Simulation summary

At the r²SCAN level, the point defect Cd_Ag in AgAsCuO₄ [I4̄] (on 1 of 4 sublattice sites) shows a substitution energy E_sub of -1.50 eV. At the r²SCAN level, the point defect Pt_Ir (next to 6 Ir, 4 Mg and 4 Zr) in MgZr₂Ir₃ intermetallic [P4/mmm] (on 1 of 12 sublattice sites) shows a substitution energy E_sub of -0.29 eV. At the r2SCAN+D3(BJ) level, the point defect W_Ti in K2NiF4-type distrontium titanate (on 1 of 9 sublattice sites) shows a substitution energy E_sub of 4.13 eV. According to rVV10, the point defect Cl_Se (site 2 of 4) in Se₂TaTe₂W [P3m1] (on 1 of 12 sublattice sites) has a substitution energy E_sub of -0.86 eV. At the GGA-PBEsol level, the point defect Cu_Mg in magnesium platinum silicide (Mg₂Pt₃Si) [R3̄m] (on 1 of 8 sublattice sites) shows a substitution energy E_sub of 1.57 eV. At the HSE level, the point defect Mo_W in tungsten manganese silicide (WMn₂Si) [Fm3̄m] (on 1 of 8 sublattice sites) shows a substitution energy E_sub of 0.10 eV. At the PET-MAD-S 1.6+D3(BJ) (machine-learned potential) level, the point defect Se_N (next to 1 Al, 3 Sc and 2 Y) in yttrium scandium aluminum nitride (YSc₄AlN₆) [Cm] (on 1 of 12 sublattice sites) shows a substitution energy E_sub of 3.13 eV. At the OFR2 level, the point defect Ge_Al in HfTiPd₄Al₂ intermetallic [P6̄m2] (on 1 of 8 sublattice sites) (remark: doubtful: it includes the strain energy of another functional's geometry) shows a substitution energy E_sub of 0.43 eV. At the HSE level, Cl substituting for O (site 1 of 9) in GaAlO3 [Cm] (1 in 27) (remark: doubtful: it includes the strain energy of another functional's geometry) shows a substitution energy E_sub of 8.77 eV. At the r2SCAN+rVV10 level, the point defect Ge_Si in niobium nickel silicide (NbNiSi) [P4/nmm] (on 1 of 8 sublattice sites) shows a substitution energy E_sub of 0.71 eV. According to mBEEF, Ba substituting for Cs in Cs2CaCd2Te4 [P-1] (1 in 8) (remark: doubtful: it includes the strain energy of another functional's geometry) has a substitution energy E_sub of 0.17 eV. At the MACE-MPA-0 (machine-learned potential) level, the point defect Ag_Pb (next to 1 S and 5 Se) in Pb₂SSe [P4/nmm] (on 1 of 16 sublattice sites) shows a substitution energy E_sub of 1.07 eV. At the HSE level, the point defect Sr_La in calcium lanthanum cobalt germanide (CaLaCo₄Ge₄) [P4/mmm] (on 1 of 4 sublattice sites) shows a substitution energy E_sub of 1.03 eV. At the r²SCAN level, the point defect Sc_Hf in hafnium silver sulfide (HfAg₃S₄) [P4̄3m] (on 1 of 4 sublattice sites) shows a substitution energy E_sub of 1.16 eV. According to HSE, the point defect I_Se in SeTeY₂ [P6₃/mmc] (on 1 of 8 sublattice sites) has a substitution energy E_sub of 2.96 eV. According to BEEF-vdW, Ge substituting for Ta in Ta2N [P-31m] (1 in 18) has a substitution energy E_sub of 3.05 eV. According to optPBE-vdW, the point defect Ge_Si in BNi₆Si₂ [P31m] (on 1 of 6 sublattice sites) has a substitution energy E_sub of 0.66 eV. According to r²SCAN, the point defect Ag_Pt (next to 6 Te) in platinum telluride (Pt₂Te₃) [C2/m] (on 1 of 12 sublattice sites) has a substitution energy E_sub of 1.80 eV. According to PET-OMat-S (machine-learned potential), the point defect Pb_In in MgRh₃In₂ intermetallic [P3̄m1] (on 1 of 12 sublattice sites) has a substitution energy E_sub of 0.95 eV. At the r²SCAN level, the point defect I_Te (12-fold site) in keithconnite (Pd₂₀Te₇) (on 1 of 14 sublattice sites) shows a substitution energy E_sub of 1.35 eV. At the HSE level, the point defect Hg_Al in manganese aluminum [P4/mmm] (on 1 of 16 sublattice sites) (remark: doubtful: it includes the strain energy of another functional's geometry) shows a substitution energy E_sub of 0.58 eV. At the r²SCAN level, the point defect Te_Pb (3-fold site) in lead tetroxide [P4₂/mbc] (on 1 of 12 sublattice sites) shows a substitution energy E_sub of 0.82 eV. According to mBEEF, the point defect Ni_Ge in A15 triniobium germanide (on 1 of 8 sublattice sites) (remark: doubtful: it includes the strain energy of another functional's geometry) has a substitution energy E_sub of 1.36 eV. At the HSE level, Cl substituting for P in YRu4P12 [Im-3] (1 in 24) (remark: doubtful: it includes the strain energy of another functional's geometry) shows a substitution energy E_sub of 0.75 eV.